Calculated properties

crystal	system	functional	remark	shortest bond from adsorbate Cl to surface Zr [Å]	largest change in Si-Cl bond length on adsorption [Å]	largest change in Si-C bond length on adsorption [Å]
SiMe3Cl adsorbed on bare monoclinic ZrO2(001)	coverage 0.93 per nm², intact	r2SCAN+rVV10	the surface is metastable, as it has a lower form; at best metastable, as a reacted form is lower in r2SCAN+rVV10; a bond of the surface opens	2.68	0.097	-0.018